Computed values

TASK gives Pt3 Ti2 in Cmcm, No. 63 a density of states within about 0.2 eV of the Fermi level of 0.537 states/eV per atom.
LDA gives Al1 Fe3 Ti2 in P4/mmm, No. 123 a density of states within about 0.2 eV of the Fermi level of 0.925 states/eV per atom.
GGA-PBEsol gives Ba1 Ga2 Ir1 in R-3m, No. 166 a density of states within about 0.2 eV of the Fermi level of 0.706 states/eV per atom, a mean Fermi velocity of 5.205 10⁵ m/s and an energy relative to the Cmcm structure of 20.26 meV/atom.
SOGGA gives BaAgAl6 in P4/mmm a density of states within about 0.2 eV of the Fermi level of 0.286 states/eV per atom.
HSE gives Co1 Ga3 Ge2 Sc3 in P-62m, No. 189 ([1-100] axis strained uniaxially by -1.5%) a density of states within about 0.2 eV of the Fermi level of 0.204 states/eV per atom, an energy relative to the unstrained cell of 2.084 meV/atom and a uniaxial stress, positive in tension of -2.642 GPa.
revTPSS predicts that Ag1 Al4 Ca2 Pd3 in P-4m2, No. 115 has a density of states within about 0.2 eV of the Fermi level of 0.553 states/eV per atom.
HSE gives Au1 Cu1 Sn1 in I4/mmm, No. 139 ((001) plane strained biaxially by +3%, remaining dimensions unchanged) a density of states within about 0.2 eV of the Fermi level of 0.270 states/eV per atom, an energy relative to the unstrained cell of 19.74 meV/atom and a mean in-plane stress, positive in tension of 5.212 GPa.
r²SCAN gives C54 TiGe2 in Fddd, No. 70 (uniaxially strained by +3% along [010], zero transverse strain) a density of states within about 0.2 eV of the Fermi level of 0.350 states/eV per atom, an energy relative to the unstrained cell of 9.188 meV/atom and a uniaxial stress, positive in tension of 6.192 GPa.
LDA predicts that Ba1 Fe1 O6 Rh1 in P312, No. 149 (at p = 3 GPa) has a density of states within about 0.2 eV of the Fermi level of 0.317 states/eV per atom, a spin polarisation near the Fermi level of 21.98 % and a largest spin moment on one atom of 1.562 μB.
LDA gives B2 NiGa in Pm-3m a density of states within about 0.2 eV of the Fermi level of 0.421 states/eV per atom and a mean Fermi velocity of 7.021 10⁵ m/s.
r²SCAN gives Ba2 Bi1 Hf1 O6 in P-1, No. 2 a density of states within about 0.2 eV of the Fermi level of 0.237 states/eV per atom.
MS-PBEl gives MoPt2-type VNi2 (+1.5% shear, axes [010] and [100]) a density of states within about 0.2 eV of the Fermi level of 0.827 states/eV per atom and a mean Fermi velocity of 3.575 10⁵ m/s.
GGA-PBEsol predicts that TiCo5 in F-43m has a density of states within about 0.2 eV of the Fermi level of 1.260 states/eV per atom, a spin polarisation near the Fermi level of -66.27 %, a largest spin moment on one atom of 1.657 μB, a magnetocrystalline anisotropy (positive for an easy axis) of 0.000 meV/atom, a magnetocrystalline anisotropy per volume (positive for an easy axis) of 0.000 MJ/m³ and an orbital moment of the most magnetic element of 0.064 μB.
vdW-DF-cx predicts that Cl2 F2 K1 Ru1 in P4/mmm, No. 123 has a density of states within about 0.2 eV of the Fermi level of 0.557 states/eV per atom, a spin polarisation near the Fermi level of -64.90 % and a largest spin moment on one atom of 0.822 μB.
r²SCAN gives Ti5Co in P4/mmm a density of states within about 0.2 eV of the Fermi level of 1.064 states/eV per atom, a spin polarisation near the Fermi level of -0.48 % and a largest spin moment on one atom of 1.084 μB.
OFR2 predicts that VMn2Ge in P4/mmm (-2.4% biaxial strain in the (100) plane) has a density of states within about 0.2 eV of the Fermi level of 0.528 states/eV per atom, a mean Fermi velocity of 2.565 10⁵ m/s, a spin polarisation near the Fermi level of -88.40 %, a largest spin moment on one atom of 0.800 μB, an energy relative to the unstrained cell of 21.95 meV/atom and a mean in-plane stress, positive in tension of -12.12 GPa.
GGA-PBEsol gives Co2NiAl3 in P4/mmm a density of states within about 0.2 eV of the Fermi level of 0.566 states/eV per atom.
r²SCAN predicts that Mo4WAl in C2/m has a density of states within about 0.2 eV of the Fermi level of 0.518 states/eV per atom.
LDA gives N4 Sc2 Ta1 Zr1 in P2/m, No. 10 a density of states within about 0.2 eV of the Fermi level of 0.284 states/eV per atom.
r²SCAN gives Au1 Pt3 Sn4 Sr2 in P-4m2, No. 115 (remark: doubtful) a density of states within about 0.2 eV of the Fermi level of 0.385 states/eV per atom.
WC gives As2 La2 S1 Sc4 in Cm, No. 8 (-2.4% isotropic strain within the (001) plane) a density of states within about 0.2 eV of the Fermi level of 0.970 states/eV per atom.
optB88-vdW+SOC predicts that Cr1 Pb2 in P6_222, No. 180 has a density of states within about 0.2 eV of the Fermi level of 0.606 states/eV per atom, a largest spin moment on one atom of 4.006 μB and a largest orbital moment on one atom, in size of 0.013 μB.
r²SCAN gives Mo2 Pt2 Ta3 Ti1 in I4mm, No. 107 a density of states within about 0.2 eV of the Fermi level of 0.708 states/eV per atom.
SG4 predicts that C1 Si1 Zr2 in P6_3/mmc, No. 194 has a density of states within about 0.2 eV of the Fermi level of 0.340 states/eV per atom.
revTPSS gives Au1 S2 V1 in R-3m, No. 166 (at p = 20 GPa) a density of states within about 0.2 eV of the Fermi level of 0.350 states/eV per atom and a mean Fermi velocity of 4.123 10⁵ m/s.
LDA predicts that Mg1 Pd3 Y2 in P4/mmm, No. 123 (remark: doubtful: the k-mesh, or the interpolation on it, may be too coarse) has a density of states within about 0.2 eV of the Fermi level of 0.480 states/eV per atom.
HSE predicts that Hf1 S1 in P6_3/mmc, No. 194 has a density of states within about 0.2 eV of the Fermi level of 0.276 states/eV per atom, a mean Fermi velocity of 5.132 10⁵ m/s, a shear modulus (Hill average) of 112.8 GPa, a Young's modulus (Hill average) of 274.2 GPa, an elastic constant C11 of 263.4 GPa and an elastic constant C12 of 111.6 GPa.
optPBE-vdW gives Co3 In3 Ni2 in P-62m, No. 189 a density of states within about 0.2 eV of the Fermi level of 1.074 states/eV per atom, a spin polarisation near the Fermi level of -65.03 % and a largest spin moment on one atom of 1.286 μB.
BEEF-vdW predicts that Ag1 Au1 Bi8 in C222, No. 21 (remark: doubtful) has a density of states within about 0.2 eV of the Fermi level of 0.377 states/eV per atom.
r²SCAN predicts that Ba4 Ga3 Pb1 in Pmm2, No. 25 has a density of states within about 0.2 eV of the Fermi level of 0.958 states/eV per atom.
WC gives Ba1 Cu2 Sn2 in P4/nmm, No. 129 (remark: doubtful) a density of states within about 0.2 eV of the Fermi level of 0.565 states/eV per atom.
r²SCAN gives Ni3 Te2 in Cmcm, No. 63 a density of states within about 0.2 eV of the Fermi level of 0.672 states/eV per atom.